Computed values

crystal  system  method  minimum V–OH Wiberg bond order  largest V–hydroxide Wiberg bond order  smallest V–O(water) Wiberg bond index (WBI)  largest V–O(water) Wiberg bond index
aqueous [V(OH)3(H2O)3] complex  octahedral, triplet  ωB97M-V/SMD//B3LYP-D4 with no outer waters  0.59  0.70  0.18  0.27